First-principles data

Task: estimate the PBE0@PBE result for SnGeSi4N8 (Pm) (-2% biaxial strain in the (001) plane).
Answer: calculated E_g 4.83 eV

Task: estimate the LDA (VWN) result for Al4CuPd (#123).
Answer: density of states N(E) averaged over approximately E_F ± 0.2 eV 0.347 states/eV per atom